formula & symmetry & case & functional & mean outward shift of the defect site's first shell of neighbours [Å] & largest shift of a host atom [Å] \\
\hline
tetragonal RbCsClI & P4mm, no. 99 & neutral Cl$_\text{I}$, 32-atom host supercell & DFT (r2SCAN) & -0.231 & 0.416 \\